First-principles data

crystal	system	theory	remark	result
BH overlayer on Mo(110)	surface cell area 1.12 nm²	rev-vdW-DF2	lies above a mixture of thinner and denser layers in rev-vdW-DF2	average formation energy per adsorbate with respect to BH3 and H2 gases, 2.7 adsorbates/nm² -1.92 eV; average formation energy per adsorbate with respect to BH3 and H2 gases, 15.2 adsorbates/nm² -1.81 eV
an adlayer of atomic F on Si-terminated C54-TiSi2(111)	1.36 nm² cell	RPBE//rev-vdW-DF2	not checked against measurements; the surface itself rearranges; at best metastable in rev-vdW-DF2; may be far too high, as forms that rebuild the surface were set aside	ΔEf per adsorbate at 19.8 nm^-2 vs. F2(g), mean -3.29 eV
NH(ads) on IrAl(110), mixed Al–Ir termination	surface cell area 1.02 nm²	optB88-vdW//rev-vdW-DF2	not checked against measurements; the surface itself rearranges	average formation energy per adsorbate with respect to NH3 and H2 gases, 9.8 adsorbates/nm² -0.13 eV; average formation energy per adsorbate with respect to NH3 and H2 gases, 11.7 adsorbates/nm² 0.05 eV; average formation energy per adsorbate with respect to NH3 and H2 gases, 12.7 adsorbates/nm² 0.14 eV; average formation energy per adsorbate with respect to NH3 and H2 gases, 13.7 adsorbates/nm² 0.24 eV
N* adlayer on a tetragonal MoSi2(110) slab (Mo/Si termination)	surface cell area 1.25 nm²	rev-vdW-DF2	not checked against measurements; the surface itself rearranges; at best metastable in rev-vdW-DF2; lies above a mixture of thinner and denser layers in rev-vdW-DF2; may be far too high, as forms that rebuild the surface were set aside	ΔEf per adsorbate at 11.2 nm^-2 vs. N2(g), mean -0.46 eV
an adlayer of NH2 on Ru/Si-terminated CsCl-type RuSi(110)	0.97 nm² cell	optB88-vdW//rev-vdW-DF2	not checked against measurements	average formation energy per adsorbate with respect to NH3 and H2 gases, 14.4 adsorbates/nm² 0.25 eV
an adlayer of dmpd on Ru(10-15)	1.69 nm² cell, dmpd: 2,4-dimethylpentadienyl	RPBE//rev-vdW-DF2	not checked against measurements; a forced packing, past saturation	average formation energy per adsorbate with respect to CH4 and H2 gases, 3.0 adsorbates/nm² 8.03 eV
adlayer of NH2 on the Si termination of CoSi2(111)	surface cell area 1.12 nm²	optB88-vdW//rev-vdW-DF2	not checked against measurements	average formation energy per adsorbate with respect to NH3 and H2 gases, 0.9 adsorbates/nm² -0.85 eV; average formation energy per adsorbate with respect to NH3 and H2 gases, 3.6 adsorbates/nm² -0.73 eV; average formation energy per adsorbate with respect to NH3 and H2 gases, 5.4 adsorbates/nm² -0.70 eV; average formation energy per adsorbate with respect to NH3 and H2 gases, 8.1 adsorbates/nm² -0.69 eV
an adlayer of CN on Al-terminated Al3Ta(110)	1.4 nm² cell	optB88-vdW//rev-vdW-DF2	not checked against measurements	ΔEf per adsorbate at θ = 0.7 nm⁻² (ref. CH4(g), NH3(g), H2(g)) 2.16 eV
NH2 overlayer on Ni(111)	surface cell area 0.85 nm²	RPBE//rev-vdW-DF2	not checked against measurements	average formation energy per adsorbate with respect to NH3 and H2 gases, 1.2 adsorbates/nm² 0.13 eV; average formation energy per adsorbate with respect to NH3 and H2 gases, 2.4 adsorbates/nm² 0.15 eV; average formation energy per adsorbate with respect to NH3 and H2 gases, 3.5 adsorbates/nm² 0.18 eV; average formation energy per adsorbate with respect to NH3 and H2 gases, 4.7 adsorbates/nm² 0.21 eV; average formation energy per adsorbate with respect to NH3 and H2 gases, 7.1 adsorbates/nm² 0.30 eV; average formation energy per adsorbate with respect to NH3 and H2 gases, 8.3 adsorbates/nm² 0.33 eV
NH adlayer on the Ni-terminated δ-Ni2Si(100) surface (lattice parameters b < a < c)	surface cell area 1.05 nm²	rev-vdW-DF2	not checked against measurements	average formation energy per adsorbate with respect to NH3 and H2 gases, 1.0 adsorbates/nm² 0.09 eV; average formation energy per adsorbate with respect to NH3 and H2 gases, 3.8 adsorbates/nm² 0.18 eV; average formation energy per adsorbate with respect to NH3 and H2 gases, 5.7 adsorbates/nm² 0.20 eV; average formation energy per adsorbate with respect to NH3 and H2 gases, 7.6 adsorbates/nm² 0.27 eV
overlayer of SiF species on the NiSi(010) slab terminated by both Ni and Si atoms (bulk axes b < a < c)	surface cell area 1.16 nm²	rev-vdW-DF2	not checked against measurements; the surface itself rearranges; at best metastable in rev-vdW-DF2; a forced packing, past saturation	ΔEf per adsorbate at θ = 13.9 nm⁻² (ref. HF(g), SiH4(g), H2(g)) -1.19 eV
an adlayer of CH3CH(CH2)CH3 on Al-terminated Al3Ti(110)	1.4 nm² cell	r2SCAN+rVV10//rev-vdW-DF2	not checked against measurements	average formation energy per adsorbate with respect to CH4 and H2 gases, 0.7 adsorbates/nm² 2.63 eV; average formation energy per adsorbate with respect to CH4 and H2 gases, 2.9 adsorbates/nm² 2.51 eV; average formation energy per adsorbate with respect to CH4 and H2 gases, 3.6 adsorbates/nm² 2.52 eV; average formation energy per adsorbate with respect to CH4 and H2 gases, 4.3 adsorbates/nm² 2.51 eV; average formation energy per adsorbate with respect to CH4 and H2 gases, 5.0 adsorbates/nm² 2.77 eV; average formation energy per adsorbate with respect to CH4 and H2 gases, 5.7 adsorbates/nm² 3.08 eV
cyclopentadienyl (Cp) adlayer on Rh(211)	surface cell area 1.07 nm²	rev-vdW-DF2	not checked against measurements	average formation energy per adsorbate with respect to CH4 and H2 gases, 0.9 adsorbates/nm² 3.47 eV; average formation energy per adsorbate with respect to CH4 and H2 gases, 1.9 adsorbates/nm² 3.53 eV; average formation energy per adsorbate with respect to CH4 and H2 gases, 2.8 adsorbates/nm² 3.78 eV; average formation energy per adsorbate with respect to CH4 and H2 gases, 3.7 adsorbates/nm² 4.23 eV
adlayer of N(CH3)2 on the Si termination of NbSi2(10-12)	surface cell area 1.53 nm²	r2SCAN+rVV10//rev-vdW-DF2	not checked against measurements	ΔEf per adsorbate at θ = 0.7 nm⁻² (ref. CH4(g), NH3(g), H2(g)) 0.69 eV; ΔEf per adsorbate at θ = 2.0 nm⁻² (ref. CH4(g), NH3(g), H2(g)) 0.73 eV; ΔEf per adsorbate at θ = 3.3 nm⁻² (ref. CH4(g), NH3(g), H2(g)) 1.04 eV; ΔEf per adsorbate at θ = 3.9 nm⁻² (ref. CH4(g), NH3(g), H2(g)) 1.13 eV
adlayer of CN on the Al termination of RuAl(100)	surface cell area 1.07 nm²	optB88-vdW//rev-vdW-DF2	not checked against measurements; the surface itself rearranges; may be far too high, as forms that rebuild the surface were set aside	ΔEf per adsorbate at θ = 10.2 nm⁻² (ref. CH4(g), NH3(g), H2(g)) 2.30 eV
adlayer of CH3C on the Si termination of NiSi2(111)	surface cell area 1.15 nm²	rev-vdW-DF2	not checked against measurements; lies above a mixture of thinner and denser layers in rev-vdW-DF2	average formation energy per adsorbate with respect to CH4 and H2 gases, 1.7 adsorbates/nm² 2.48 eV; average formation energy per adsorbate with respect to CH4 and H2 gases, 2.6 adsorbates/nm² 2.41 eV
an adlayer of atomic H on Al-terminated NiAl(100)	1.0 nm² cell	RPBE//rev-vdW-DF2	not checked against measurements	ΔEf per adsorbate at 14.1 nm^-2 vs. H2(g), mean -0.11 eV; ΔEf per adsorbate at 16.1 nm^-2 vs. H2(g), mean -0.08 eV; ΔEf per adsorbate at 20.1 nm^-2 vs. H2(g), mean 0.01 eV; ΔEf per adsorbate at 23.1 nm^-2 vs. H2(g), mean 0.06 eV
C5H5 adsorbate layer on CoAl(110) terminated by both Al and Co	surface cell area 1.6 nm²	optB88-vdW//rev-vdW-DF2	not checked against measurements; a forced packing, past saturation	average formation energy per adsorbate with respect to CH4 and H2 gases, 5.0 adsorbates/nm² 5.61 eV